Computed values

| formula | symmetry | case | theory | remark | highest spin magnetic moment among all atomic sites [Bohr magnetons] |
|---|---|---|---|---|---|
| A-type Y2O3 | P-3m1 | O-site P (6-fold site), 1 of 18 replaced | PBEsol | doubtful: differences from other cells or methods may come from unequal k-meshes, smearings or other settings | 0.522 |